DFT results

Crystal; System; Method; Remark; per-molecule reaction energy ΔEr (from the uncoated surface and gaseous reactant, ΔEr < 0 favorable) [eV]
bare tetragonal SrTiO3(001), TiO2-ended; ordered monolayer of the carboxylic acid C11H5F17O2 (R-COOH → RCOO* + H*, R = 1H,1H,2H,2H-perfluorodecyl, H* on a surface anion), packing density 2.2 molecules/nm², 2 per supercell; r2SCAN+rVV10 on rev-vdW-DF2 geometries; not checked against measurements; -3.12
clean Ir(111) single-crystal surface; ordered monolayer of the phosphonic acid C18H39O3P (R-PO(OH)2 → RPO3* + H2, R = octadecyl), packing density 4.49 molecules/nm², 2 per supercell; r2SCAN+rVV10 on rev-vdW-DF2 geometries; "not checked against measurements; a thicker slab probably binds a little more strongly"; -2.67